Simulation summary

## lanthanum indium selenide (LaInSe3) (space group No. 11)
rev-vdW-DF2 results
hole effective mass (harmonic mean over directions): 0.764 m₀

## cesium silver oxide (CsAgO2) (space group No. 15)
LDA results
hole effective mass (harmonic mean over directions): 2.434 m₀
Voigt–Reuss–Hill shear modulus: 11.73 GPa
isotropic Young's modulus in the Voigt–Reuss–Hill (VRH) scheme: 31.75 GPa
Poisson's ratio (Voigt–Reuss–Hill average): 0.354
longitudinal wave speed cL in a polycrystal: 3.205 km s⁻¹